Al3BC in P63/mmc
functional: r2SCAN
volume per atom: 12.1 Å3/atom

SnAg$_{4}$Se$_{5}$ in P1
functional: r2SCAN
volume per atom: 27.1 Å3/atom

AgLa$_{4}$O$_{7}$ in C2/m
functional: r2SCAN+rVV10
compression modulus: 124 GPa

MgHg2Se3 in Imm2, (130) surface
functional: r2SCAN
E$_{surf}$: 0.29 J m-2

IrFeCa$_{2}$O$_{6}$ in P2$_{1}$/c
functional: r2SCAN
highest magnetic moment on any atom: 3.74 μ_B
net magnetization: 0.00 T
ferromagnetic stabilization energy relative to the lowest competing magnetic order: -25 meV per magnetic atom

Al$_{15}$Mg$_{24}$BiN$_{32}$ in P1
functional: r2SCANh
formation enthalpy: -1.05 eV atom⁻¹

Hf$_{5}$Sb$_{3}$ in Pnma
functional: PBEsol
density ρ: 12.22 g cm⁻³
formation energy ΔE$_{cp}$ relative to the most competing phases: 20 meV atom⁻¹
D(E$_{F}$): 0.70 per eV per atom

antifluorite Mg$_{2}$Ge, interstitial sodium atom (Na$_\text{i}$)
functional: r2SCAN
remark: may include the filling of a band
Na binding energy (one added atom): -1.00 eV
single-Na insertion potential: -1.00 V

CsI$_{4}$ (11-2) surface in P2$_{1}$/c
functional: r2SCAN+rVV10
E$_{surf}$: 0.19 J m-2

Ho3TlN in Pm-3m, (110) surface
functional: r2SCAN
work function: 2.83 eV

Ga$_{3}$Zn$_{3}$Mg$_{10}$ (10-12) surface in P-62m
functional: r2SCAN
remark: on (10−12), next to Mg and Zn
r2SCAN H$_{2}$(g) dissociative chemisorption barrier: 0.807 eV
final-state energy for H$_{2}$ dissociation onto adjacent sites (r2SCAN): -0.27 eV
transition-state energy E$_{TS}$ for dissociative adsorption of H$_{2}$ (r²SCAN): 0.81 eV

Rh$_{2}$PdSe$_{4}$ in Fd-3m
functional: r2SCAN+rVV10
calculated energy gap: 0.00 eV

ordered HfGa$_{1.5}$Al$_{0.5}$ (130) surface in Cmmm
functional: r2SCAN
work function: 4.17 eV

MnRh4Ge2 in R-3m, (01-18) surface
functional: r2SCAN
E$_{surf}$: 1.72 J m-2

Ga$_{2}$Mg$_{2}$O$_{5}$ in Ima2
functional: r2SCAN+rVV10
electron effective mass: 0.33 m0

AlFeSi in Cmcm, spin-restricted
functional: r2SCAN
density ρ: 4.90 g cm⁻³
cohesion energy: 4.56 eV atom⁻¹
D(E$_{F}$): 0.237 per eV per atom